substitutional P on the In site near the interface of In0.5Ga0.5As grown pseudomorphically on InP(001), 1.0 Å into the InP from interface 1, at a site bonded to 2 As + 2 P | DFT-HSE06 (remark: one site in one model; one charge is only metastable; this method missed its lab check) | vertical charge transition level above the In0.5Ga0.5As VBM (charge +1 → 0) 0.78 eV | lattice relaxation energy following the vertical +1 → 0 transition 0.20 eV | vertical charge transition level above the In0.5Ga0.5As VBM (charge 0 → +1) 0.32 eV | lattice relaxation energy following the vertical 0 → +1 transition 0.26 eV | mass-weighted atomic displacement on charge capture or emission, ΔQ (+1/0) 5.3 amu^½ Å